DFT results

RPBE on r²SCAN geometries predicts that Na diffusion by exchange with a vacancy in hexagonal molybdenum monophosphide (MoP) (P-6m2) (substituting for Mo, as a complex with a vacant Mo site) (remark: not checked against measurements; a structure wasn't relaxed in its final electronic state) has a solute–vacancy binding energy (positive = attractive) of 0.23 eV. r²SCAN predicts that Bi diffusion by exchange with a vacancy in cubic titanium(IV) carbide (TiC) (Fm-3m) (substituting for C, as a complex with a vacant C site) (remark: not checked against measurements) has a solute–vacancy binding energy (positive = attractive) of 0.16 eV. optB86b-vdW on r²SCAN geometries gives Rh migration by the vacancy mechanism in TiSi2 (Cmcm) (on Ti's site, paired with a vacancy of Ti, axes a < c < b) (remark: not checked against measurements) a solute–vacancy binding energy (positive = attractive) of 0.10 eV. RPBE on r²SCAN geometries gives In diffusion by exchange with a vacancy in cubic trinickel silicide (Ni3Si) (Pm-3m) (initial configuration In on Ni site plus V(Ni), ground-state pair has In shifted to the Si site) (remark: not checked against measurements; the host rearranges differently round the pair and the lone vacancy) a solute–vacancy binding energy (positive = attractive) of 0.56 eV. optB86b-vdW on r²SCAN geometries gives Zn diffusion by exchange with a vacancy in cubic rhodium aluminide (RhAl) (Pm-3m) (substituting for Al, as a complex with a vacant Al site) (remark: not checked against measurements) a solute–vacancy binding energy (positive = attractive) of -0.07 eV. r²SCAN predicts that Rh migration by the vacancy mechanism in TaC (Fm-3m) (on C's site, paired with a vacancy of C) (remark: not checked against measurements) has a solute–vacancy binding energy (positive = attractive) of 0.11 eV. optB86b-vdW on r²SCAN geometries gives In migration by the vacancy mechanism in CoSi2 (Fm-3m) (on Si's site, paired with a vacancy of Si) (remark: not checked against measurements; may not be converged with the cell's size; the host rearranges differently round the pair and the lone vacancy) a solute–vacancy binding energy (positive = attractive) of 0.50 eV. PBEsol on r²SCAN geometries predicts that Y diffusion by exchange with a vacancy in hexagonal niobium diboride (NbB2) (P6/mmm) (substituting for Nb, as a complex with a vacant Nb site) (remark: not checked against measurements) has a solute–vacancy binding energy (positive = attractive) of 0.03 eV. r²SCAN gives Mn diffusion by exchange with a vacancy in trigonal divanadium nitride (V2N) (P-31m) (V-site substitutional–vacancy pair, vacancy also on the V site) (remark: not checked against measurements) a solute–vacancy binding energy (positive = attractive) of 0.21 eV. RPBE on r²SCAN geometries gives Ge diffusion by exchange with a vacancy in tetragonal CNTi2 (I4_1/amd) (ordered alloy, substitutional on the Ti site, paired with a Ti vacancy) (remark: not checked against measurements) a solute–vacancy binding energy (positive = attractive) of 0.28 eV. RPBE on r²SCAN geometries gives In migration by the vacancy mechanism in Ta2C (P-3m1) (on Ta's site, paired with a vacancy of Ta) (remark: not checked against measurements) a solute–vacancy binding energy (positive = attractive) of 1.05 eV. RPBE on r²SCAN geometries predicts that K diffusion by exchange with a vacancy in cubic nickel disilicide (NiSi2) (Fm-3m) (substituting for Si, as a complex with a vacant Si site) (remark: not checked against measurements) has a solute–vacancy binding energy (positive = attractive) of 1.84 eV. r²SCAN predicts that Os migration by the vacancy mechanism in RuTi (Pm-3m) (on Ti's site, paired with a vacancy of Ti) (remark: not checked against measurements; may not be converged with the cell's size) has a solute–vacancy binding energy (positive = attractive) of 0.32 eV. r²SCAN gives Cd diffusion by exchange with a vacancy in cubic hafnium(III) nitride (HfN) (Fm-3m) (substituting for Hf, as a complex with a vacant Hf site) (remark: not checked against measurements) a solute–vacancy binding energy (positive = attractive) of 0.03 eV. RPBE on r²SCAN geometries gives Os diffusion by exchange with a vacancy in hexagonal dipalladium silicide (Pd2Si) (P-62m) (substituting for Pd, as a complex with a vacant Pd site) (remark: not checked against measurements) a solute–vacancy binding energy (positive = attractive) of 0.14 eV. r²SCAN gives Bi migration by the vacancy mechanism in ZrN (Fm-3m) (on N's site, paired with a vacancy of N) (remark: not checked against measurements) a solute–vacancy binding energy (positive = attractive) of 0.26 eV. RPBE on r²SCAN geometries predicts that Rh diffusion by exchange with a vacancy in cubic ruthenium monosilicide (RuSi) (Pm-3m) (substituting for Si, as a complex with a vacant Si site) (remark: not checked against measurements) has a solute–vacancy binding energy (positive = attractive) of 0.03 eV. optB86b-vdW on r²SCAN geometries gives Ga migration by the vacancy mechanism in Nb4N3 (I4/mmm) (on Nb's site, paired with a vacancy of Nb) (remark: not checked against measurements) a solute–vacancy binding energy (positive = attractive) of 0.39 eV. optB86b-vdW on r²SCAN geometries predicts that Mn diffusion by exchange with a vacancy in tetragonal titanium trialuminide (TiAl3) (I4/mmm) (initial configuration Mn on Al site plus V(Al), ground-state pair has Mn shifted to the Ti site) (remark: not checked against measurements; a lower, disordered structure isn't counted; the host rearranges differently round the pair and the lone vacancy) has a solute–vacancy binding energy (positive = attractive) of 0.24 eV. r²SCAN gives Li diffusion by exchange with a vacancy in cubic gold dialuminide (AuAl2) (Fm-3m) (substituting for Al, as a complex with a vacant Al site) (remark: not checked against measurements) a solute–vacancy binding energy (positive = attractive) of 0.15 eV. PBEsol on r²SCAN geometries predicts that Zn migration by the vacancy mechanism in NbN (P-6m2) (on Nb's site, paired with a vacancy of Nb) (remark: not checked against measurements) has a solute–vacancy binding energy (positive = attractive) of 0.52 eV. optB86b-vdW on r²SCAN geometries gives Sc migration by the vacancy mechanism in CuAl2 (I4/mcm) (on Al's site, paired with a vacancy of Al) (remark: not checked against measurements) a solute–vacancy binding energy (positive = attractive) of 1.09 eV. PBEsol on r²SCAN geometries predicts that Ni diffusion by exchange with a vacancy in hexagonal titanium (Ti) (P6_3/mmc) (substituting for Ti, as a complex with a vacant Ti site) (remark: not checked against measurements) has a solute–vacancy binding energy (positive = attractive) of 0.07 eV. PBEsol on r²SCAN geometries predicts that Ti diffusion by exchange with a vacancy in cubic trimolybdenum silicide (Mo3Si) (Pm-3n) (substituting for Mo, as a complex with a vacant Mo site) (remark: not checked against measurements) has a solute–vacancy binding energy (positive = attractive) of -0.04 eV.